First-principles data

barium magnesium bismuth antimonide Ba₂MgBiSb (space group No. 36) by r2SCAN+rVV10 and r2SCAN => longitudinal e_max 0.54 C m⁻², longitudinal piezoelectric d constant maximised over direction 28.9 pC/N, maximum shear piezoelectric charge constant 39.6 pC/N, absolute value of the hydrostatic piezoelectric charge coefficient 6.4 pC/N, largest longitudinal piezoelectric voltage constant 184 mV m/N, largest squared thickness coupling factor 5.6 %
4H-SiC (space group P63mc) by DFT (r2SCAN) (remark: signs depend on the cell's orientation) => linear electrooptic coefficient r51 (ionic term) -0.25 pm/V, linear electrooptic coefficient r13 (ionic term) -0.29 pm/V, linear electrooptic coefficient r33 (ionic term) 0.72 pm/V
sodium titanium oxide Na₄Ti₅O₁₂ (space group No. 12), n-type conduction by HSE06+SOC => Seebeck coefficient at 900 K and a carrier concentration of 1e+18 cm⁻³ -819 μV K⁻¹, Seebeck coefficient at 900 K and a carrier concentration of 1e+19 cm⁻³ -621 μV K⁻¹, Seebeck coefficient at 900 K and a carrier concentration of 1e+20 cm⁻³ -422 μV K⁻¹, Seebeck coefficient at 900 K and a carrier concentration of 1e+21 cm⁻³ -226 μV K⁻¹
hexagonal CsCdCl3 (space group P63/mmc) by r2SCAN and r2SCAN+rVV10 => low-frequency dielectric constant 8.5
magnesium cadmium sulfide MgCd₂S₃ (space group No. 36), n-type conduction by r2SCAN+SOC => Seebeck coefficient at 600 K and a carrier concentration of 1e+18 cm⁻³ -392 μV K⁻¹, Seebeck coefficient at 600 K and a carrier concentration of 1e+19 cm⁻³ -204 μV K⁻¹, Seebeck coefficient at 600 K and a carrier concentration of 1e+20 cm⁻³ -67 μV K⁻¹
CaSn2O5 (space group Cmcm), at 300 K by DFT (r2SCAN) => frequency below which phonons contribute 50% of κL in 100 nm grains 98 cm^-1, frequency below which phonons contribute 90% of κL in 100 nm grains 370 cm^-1
lanthanum arsenide LaAs₂ (space group No. 14), at 300 K by r2SCAN+rVV10 => percentage ratio of third-order to harmonic forces under classical thermal sampling 19, percent of heat-carrying phonon scattering due to four-phonon processes 4, coherence contribution to lattice thermal conductivity in percent 2
barium zirconium tin oxide Ba₃ZrSn₂O₉ (space group No. 164), n-type conduction by HSE06+SOC => Seebeck coefficient at 900 K and a carrier concentration of 1e+18 cm⁻³ -502 μV K⁻¹, Seebeck coefficient at 900 K and a carrier concentration of 1e+19 cm⁻³ -306 μV K⁻¹, Seebeck coefficient at 900 K and a carrier concentration of 1e+20 cm⁻³ -132 μV K⁻¹
CaLaFeTaO6 (space group Pc), at 300 K by r2SCAN+U => median mean free path (MFP) of heat-conducting phonons 34 nm, median group speed of heat-conducting phonon modes 2.8 km/s, median τ of heat-carrying phonons 9.2 ps
Ge₄Te₃S (space group No. 13) by HSE06+SOC => number density of carriers of each sign without doping at 600 K 6.6e+16 cm^-3, number density of carriers of each sign without doping at 900 K 1.6e+18 cm^-3
Cr2NiB2 (space group Immm), at 600 K by DFT (r2SCAN) => a-axis lattice thermal conductivity 14 W/(m·K), κ_lat (b axis) 14 W/(m·K), κL,c 13 W/(m·K)
zinc indium telluride Zn₃In₂Te₆ (space group No. 146) by r2SCAN+rVV10 => calculated band gap of the nonpolar reference structure 0.38 eV
α-MgPd₃ (space group No. 139) by DFT (r2SCAN) => ħω_p,a 4.7 eV, c-axis plasma frequency 3.4 eV
shannonite (Pb₂O(CO₃)) by DFT (r2SCAN) => ν of the strongest IR band 1396 cm^-1, IIR of the strongest band 1183 km/mol, sum of IR intensities 5220 km/mol, wavenumber of the highest-lying longitudinal polar phonon 1503 cm^-1
CaGe(BO₃)₂ (space group No. 148), holes by HSE06+SOC => Seebeck coefficient at 900 K and a carrier concentration of 1e+18 cm⁻³ 904 μV K⁻¹, Seebeck coefficient at 900 K and a carrier concentration of 1e+19 cm⁻³ 705 μV K⁻¹, Seebeck coefficient at 900 K and a carrier concentration of 1e+20 cm⁻³ 507 μV K⁻¹, Seebeck coefficient at 900 K and a carrier concentration of 1e+21 cm⁻³ 309 μV K⁻¹
rock-salt YBi (space group No. 225), n-type conduction by r2SCAN+SOC (remark: The undoped crystal's own electrons and holes change the coefficient by 10 μV/K or more up to 10²¹ per cm³ at 300 K, up to 10²¹ at 600 K and up to 10²¹ at 900 K, and the second set's often at heavier doping and lower temperature too. Those values hang on the overlap, and on giving electrons and holes the same relaxation time. r2SCAN can close a real gap. HSE06 gives these bands no gap) => Seebeck coefficient at 300 K and a carrier concentration of 1e+18 cm⁻³ -7 μV K⁻¹, Seebeck coefficient at 300 K and a carrier concentration of 1e+19 cm⁻³ -7 μV K⁻¹, Seebeck coefficient at 300 K and a carrier concentration of 1e+20 cm⁻³ -7 μV K⁻¹, Seebeck coefficient at 300 K and a carrier concentration of 1e+21 cm⁻³ -9 μV K⁻¹
Hf₂N₂S (space group No. 194), at 300 K by DFT (r2SCAN) => lattice thermal conductivity κL of an individual 100 nm crystallite along the a axis 14 W/(m·K), lattice thermal conductivity along the b axis within a single 100 nm grain 14 W/(m·K), κL along c in a single 100 nm grain 5.3 W/(m·K)
In (space group No. 139) by DFT (r2SCAN) => average second-order on-site IFC of In atoms 29 N/m
Ba2HfO4 (space group Pbam) by DFT (r2SCAN) => first-neighbor distance r(Hf–O) 2.06 Å, first-neighbor distance r(Ba–O) 2.62 Å
LiGaRh4O8 (space group F-43m) by r2SCAN+SOC (remark: The undoped crystal's own electrons and holes change the coefficient by 10 μV/K or more up to 10¹⁹ per cm³ at 900 K, and the second set's often at heavier doping and lower temperature too. Those values, of which some even have their sign reversed, hang on the gap, and on giving electrons and holes the same relaxation time. r2SCAN usually makes a gap too narrow. HSE06 gives these bands a gap of 2.67 eV; The holes are so heavy that they may hop rather than move in bands, which the calculation assumes) => intrinsic Seebeck coefficient at 900 K with DOS scattering -662 μV K⁻¹
B2 HfRu (space group No. 221), holes by r2SCAN+SOC (remark: The undoped crystal's own electrons and holes change the coefficient by 10 μV/K or more up to 10²¹ per cm³ at 300 K, up to 10²¹ at 600 K and up to 10²¹ at 900 K, and the second set's often at heavier doping and lower temperature too. Those values hang on the overlap, and on giving electrons and holes the same relaxation time) => Seebeck coefficient at 300 K and a carrier concentration of 1e+18 cm⁻³ 5 μV K⁻¹, Seebeck coefficient at 300 K and a carrier concentration of 1e+19 cm⁻³ 5 μV K⁻¹, Seebeck coefficient at 300 K and a carrier concentration of 1e+20 cm⁻³ 5 μV K⁻¹, Seebeck coefficient at 300 K and a carrier concentration of 1e+21 cm⁻³ 5 μV K⁻¹
Rb₂Li₅B₇O₁₄ (space group No. 40) by DFT (r2SCAN) => ν of the strongest IR band 1465 cm^-1, IIR of the strongest band 2167 km/mol, sum of IR intensities 20099 km/mol, wavenumber of the highest-lying longitudinal polar phonon 1539 cm^-1
MgCdTeSe (space group No. 9), at 300 K by r2SCAN+rVV10 => percentage ratio of third-order to harmonic forces under classical thermal sampling 24, percent of heat-carrying phonon scattering due to four-phonon processes 18, coherence contribution to lattice thermal conductivity in percent 2
Mg2HgTe3 (space group Cc) by r2SCAN and r2SCAN+rVV10 (remark: signs depend on the cell's orientation) => linear electro-optic coefficient r33 9.57 pm/V, linear electro-optic coefficient r21 6.02 pm/V, linear electro-optic coefficient r62 5.42 pm/V, linear electro-optic coefficient r11 -5.03 pm/V, linear electro-optic coefficient r23 -4.31 pm/V, linear electro-optic coefficient r51 -4.00 pm/V
SnGe₃Te₄ (space group No. 31), holes by r2SCAN+SOC (remark: The undoped crystal's own electrons and holes change the coefficient by 10 μV/K or more up to 10¹⁸ per cm³ at 600 K and up to 10¹⁹ at 900 K, and the second set's often at heavier doping and lower temperature too. Those values hang on the gap, and on giving electrons and holes the same relaxation time. r2SCAN usually makes a gap too narrow. HSE06 gives these bands a gap of 0.64 eV) => Seebeck coefficient at 600 K and a carrier concentration of 1e+18 cm⁻³ 455 μV K⁻¹, Seebeck coefficient at 600 K and a carrier concentration of 1e+19 cm⁻³ 384 μV K⁻¹, Seebeck coefficient at 600 K and a carrier concentration of 1e+20 cm⁻³ 208 μV K⁻¹, Seebeck coefficient at 600 K and a carrier concentration of 1e+21 cm⁻³ 80 μV K⁻¹
Mn₂(PO₄)F (space group No. 15) by r2SCAN+U => mean phonon frequency ⟨ω⟩ for Mn atoms 187 cm^-1, mean phonon frequency ⟨ω⟩ for P atoms 645 cm^-1, mean phonon frequency ⟨ω⟩ for O atoms 504 cm^-1, mean phonon frequency ⟨ω⟩ for F atoms 244 cm^-1
HfPtGe (space group Pnma) by HSE06+SOC => Seebeck coefficient α at 300 K without doping -12 μV K⁻¹, Seebeck coefficient α at 600 K without doping -15 μV K⁻¹, Seebeck coefficient α at 900 K without doping -21 μV K⁻¹
Ba₃AlHO₄ (space group No. 62) by DFT (r2SCAN) (remark: without LO-TO splitting) => highest Γ-point phonon frequency 840 cm^-1
BaSrAg₂S₂F₂ (space group No. 99) by DFT (r2SCAN) => constant-volume specific heat capacity at 298 K 0.347 J g⁻¹ K⁻¹
Ba₂Ca(BO₃)₂ (space group No. 12), holes by HSE06+SOC => Seebeck coefficient at 900 K and a carrier concentration of 1e+18 cm⁻³ 821 μV K⁻¹, Seebeck coefficient at 900 K and a carrier concentration of 1e+19 cm⁻³ 623 μV K⁻¹, Seebeck coefficient at 900 K and a carrier concentration of 1e+20 cm⁻³ 425 μV K⁻¹, Seebeck coefficient at 900 K and a carrier concentration of 1e+21 cm⁻³ 228 μV K⁻¹
YAsO3 (space group R3m) by DFT (r2SCAN) => vibrational free energy at 50 K 62 meV atom⁻¹, vibrational free energy at 100 K 59 meV atom⁻¹, vibrational free energy at 200 K 47 meV atom⁻¹, vibrational free energy at 298 K 28 meV atom⁻¹, vibrational free energy at 600 K -69 meV atom⁻¹, vibrational free energy at 1000 K -254 meV atom⁻¹
KBaPS₄ (space group No. 62) by r2SCAN+rVV10 => maximum phonon wavenumber 590 cm^-1, highest long-wavelength LO phonon frequency ωLO 590 cm^-1, ⟨ωph⟩ 213 cm^-1, Debye temp. (from avg. phonon frequency) 408 K, largest phonon DOS gap 122 cm^-1, energy of zero-point lattice vibrations 39.6 meV atom⁻¹